Within r2SCAN, ordered NiGe0.25Si0.75 in R3 (-2.4% biaxial strain in the (0001) plane) is found to have a volume of 11 Å³/atom.
Mg2Cd4Se3Te3 in P3m1 was studied in GLLB-SC, where its calculated band gap equals 1.4 eV.
Within PBEsol0, LaLuAl2O6 in I-42m (+3% biaxial strain in the (001) plane, other dimensions held) is found to have a calculated band gap of 6.1 eV.
Within PBEsol, Ni3Ag3Bi2 in Pm is found to have a mean distance from the Bi site to its 11 nearest neighbours of 2.928 Å.
Within PET-OMat-S (machine-learned potential), Cu3Au-type PdCu3 (-1% biaxial strain in the (001) plane) is found to have a lowest optical phonon at the zone centre (negative if imaginary) of 142.3 cm⁻¹.
TiAlAs2 in P-4m2 was studied in SevenNet-l3i5 (machine-learned potential), where its elastic constant C44 equals 15.39 GPa, its Poisson's ratio (Hill average) equals 0.411, its longitudinal speed of sound in a polycrystal equals 4.736 km/s, its transverse speed of sound in a polycrystal equals 1.843 km/s and its elastic Debye temperature equals 214.7 K.
Within r²SCAN+D4, Ga2NP in P-6m2 (remark: doubtful) is found to have a density of states within about 0.2 eV of the Fermi level of 0.034 states/eV per atom.
ZrNiCu in P-62m (-0.75% uniaxial strain along [1-100]) was studied in LDA, where its density of states within about 0.2 eV of the Fermi level equals 0.752 states/eV per atom.
Within WC, BaAl4 in I4/mmm (at 2 GPa) is found to have a density of states within about 0.2 eV of the Fermi level of 0.275 states/eV per atom.
Within r2SCAN, MgLu in Pm-3m (on the lattice of MgDy) is found to have a density of states within about 0.2 eV of the Fermi level of 0.920 states/eV per atom and a mean Fermi velocity of 5.036 10⁵ m/s.
Measurements on Ti4AlN3 (P63/mmc) find a = 2.988 Å (hexagonal) and a density of 4.6 g/cm³ (polycrystal, less than 1 vol% TiN). Within PBEsol, Ti4AlN3 in P6_3/mmc is found to have a lattice constant a of 2.964 Å, a lattice constant c of 23.27 Å, a density of 4.885 g/cm³, a mean distance to the nearest neighbour of 2.165 Å, a shortest distance from Al to its first shell of neighbours of 2.815 Å and a longest distance from Al to its first shell of neighbours of 2.964 Å.
Within PW91, LaPb2 in P6/mmm is found to have a density of states within about 0.2 eV of the Fermi level of 0.728 states/eV per atom.
Ga2AlN3 in P3m1 was studied in PBE, where its bulk modulus equals 179 GPa.
Within PBE+D3(BJ), ordered Sn0.5Si0.5O2 in C2 (+2.4% biaxial strain in the (010) plane) is found to have a mean electron mass of 0.64 m_e.
HfZrSi2O8 in Pm was studied in PBEsol, where its volume equals 11 Å³/atom.
A freestanding sheet of HfZr2Se6 was studied in PBE, where its electron affinity equals 5.2 eV.